Computed values

amorphous SiO2 with a surface OH density of 4.1 nm⁻², reaction (O)2Sn(NMe2)2* + H2O → (O)2Sn(NMe2)(OH)* + HNMe2 (co-reactant's ligand exchange; following O-H* + Sn(NMe2)4 → O-Sn(NMe2)3* + HNMe2 and then O-H* + O-Sn(NMe2)3* → (O)2Sn(NMe2)2* + HNMe2; the grafted Sn is bonded to two O of the surface), 1.45 nm² surface cell / RPBE//r²SCAN+rVV10 (remark: not checked against measurements; one patch of a glass that a learned potential made) / adsorption energy before reaction (negative if bound): -0.20 eV / reaction energy (from the separated reactants to the separated products): -0.25 eV / reaction energy (from the separated reactants to the separated products, at the best site found): -0.55 eV / reaction energy (from the separated reactants to the adsorbed products, before desorption): -0.97 eV / desorption energy of the gaseous product: 0.72 eV